NaBiSiS4 [P4/nnc] | DFT-r2SCAN | net magnetization 0.00 μB/atom
rhombohedral Ba₃CaCe₃ThAs₈ [R3̄m, #166] | r2SCAN+rVV10 | net magnetization 0.00 μB/atom
monoclinic magnesium mercury cadmium antimonide (Mg₃HgCd₂Sb₁₂) [C2, #5] | r2SCAN+rVV10 | net magnetization 0.00 μB/atom
Zn3Ga2Te4 [Pmm2] | r2SCAN+rVV10 | net magnetization 0.00 μB/atom